Computed values

We ran r2SCAN meta-GGA on Si3Ge (P-4m2) with N on 0.521% of the Si sites (1.9×10²⁰ cm⁻³) (ordered alloy, periodic array of neutral dopants, site beside 4 Si, at the undoped r2SCAN lattice, site symmetry m, no spin-orbit coupling) (remark: not checked against measurements) and found that its magnetic moment per dopant is 1 μB, its magnetic moment on N is 0.05 μB and its magnetic moment on N's neighbors is 0.23 μB. When InAlP2 (space group P-4m2) with 12.5% of the Al atoms replaced by Ge (1.4×10²¹ cm⁻³) (non-SOC calculation, ordered alloy host at its undoped r2SCAN lattice constants, periodic neutral impurity array) is calculated with r2SCAN meta-GGA (remark: not checked against measurements), the magnetic moment per dopant is 0.89 μB, the magnetic moment on Ge is 0.15 μB and the magnetic moment on Ge's neighbors is 0.28 μB. When MgZnO2 (Pmc21) with Mo on 6.25% of the Mg sites (1.3×10²¹ cm⁻³) (ordered alloy, periodic array of neutral dopants, at the undoped r2SCAN lattice, site symmetry 1, no spin-orbit coupling) is calculated with TASK on r2SCAN geometries (remark: not checked against measurements; another form is close in energy, and other methods may prefer it; its carriers are neither clearly free nor bound), the magnetic moment per dopant is 3.71 μB, the magnetic moment on Mo is 2.78 μB and the magnetic moment on Mo's neighbors is 0.13 μB. We ran r2SCAN meta-GGA on InAs (F-43m) with Pb replacing 3.12% of the In atoms (5.6×10²⁰ cm⁻³) (ordered array of neutral impurities with -43m local symmetry, at the pure host's r2SCAN+rVV10 lattice parameters) (remark: not checked against measurements; the moment in the relaxation may come from a coarse k-mesh) and found that its magnetic moment per dopant is 0.69 μB. When InAlP2 (P-4m2) with Sn on 6.25% of the Al sites (6.8×10²⁰ cm⁻³) (ordered alloy, periodic array of neutral dopants, at the undoped r2SCAN lattice, no spin-orbit coupling) is calculated with r2SCAN meta-GGA (remark: not checked against measurements; its carriers are neither clearly free nor bound), the magnetic moment per dopant is 0.95 μB, the magnetic moment on Sn is 0.15 μB and the magnetic moment on Sn's neighbors is 0.32 μB.